indium bismuth telluride InBiTe (Pnma), Sb<sub>Te</sub>, 12.5% Sb-doped; r2SCAN meta-GGA (remark: doubtful); net spin moment of the cell 0.333 μB; largest spin moment on one atom 0.070 μB
RuCoNi<sub>2</sub> intermetallic (R-3m), (11-20) surface plane, t<sub>film</sub> = 5.1 Å; r2SCAN meta-GGA; net magnetic moment 1.1 μB per atom
CaLa2Cu2O6 (I4/mmm), (101) surface, 3.7 Å film; HSE06 hybrid DFT; work function 5.0 eV
NiAgCu<sub>4</sub> intermetallic (P-3m1); DFT (PBEsol); net magnetic moment 0.0 μB per atom
Sc<sub>4</sub>PSeS<sub>2</sub> (Imma); SOGGA; density of states within about 0.4 eV of the Fermi level 0.467 states/eV per atom
KMgSbCl<sub>6</sub>(11-20) slab (P312), t<sub>film</sub> = 6.7 Å; HISS; theoretical smallest direct gap 5.281 eV
strontium scandium titanium oxide SrSc<sub>2</sub>TiO<sub>6</sub> (Pmn2<sub>1</sub>), Y<sub>Sr</sub>, sublattice concentration 1/4; r2SCAN+D3(BJ)-ATM (remark: doubtful: it includes the strain energy of another functional's geometry); substitution energy -0.6 eV
rock-salt PbTe (Fm-3m), W substituting for Pb, 1 in 16; PET-OMat-S (machine-learned potential); substitution energy 3.8 eV
LaYMg<sub>2</sub>Cd<sub>4</sub> intermetallic (P4/mmm); r2SCAN meta-GGA; density 6.204 g/cm³; mean distance to the nearest neighbour 3.134 Å; lattice constant a 5.150 Å; lattice constant c 7.328 Å; mean distance from Cd to its 8 nearest neighbours 3.161 Å; mean distance from Mg to its 8 nearest neighbours 3.161 Å
Fe<sub>12</sub>B<sub>5</sub>Si (Immm), neutral V<sub>Fe</sub> (14-fold site), relative to the pure elements, supercell of 36 atoms; DFT (PBEsol); formation energy 2.3 eV
HfTaV2S8 (P2/m), sheet, 2 layers; r2SCAN+D3(BJ); cleavage energy 0.4 J/m²
MnRhCoGa intermetallic (F-43m), (1 1 0) surface plane, t<sub>film</sub> = 6.2 Å; r2SCAN meta-GGA; net magnetic moment 1.4 μB per atom
Fe3PtPdNi3 (P4mm), neutral Pt-on-Pd antisite, 32-atom cell, from the pure elements; DFT (PBEsol); formation energy -0.5 eV
gadolinium pyrogermanate (Gd<sub>2</sub>Ge<sub>2</sub>O<sub>7</sub>) (C2/m), (1 1 0) surface plane, t<sub>film</sub> = 16.6 Å; HSE06 hybrid DFT; electron affinity 2.2 eV
V<sub>6</sub>RhNi intermetallic (Pm-3); PET-OMat-S (machine-learned potential); shear modulus (Hill average) 90.14 GPa; Young's modulus (Hill average) 234.3 GPa; elastic constant C11 365.0 GPa; elastic constant C12 110.2 GPa; elastic constant C44 71.29 GPa; Poisson's ratio (Hill average) 0.300
rubidium rhenium iodide Rb<sub>2</sub>ReI<sub>6</sub> (Fm-3m), (1 1 1) surface plane, t<sub>film</sub> = 6.5 Å; HSE06 hybrid DFT (remark: not the ground state); theoretical band gap 2.3 eV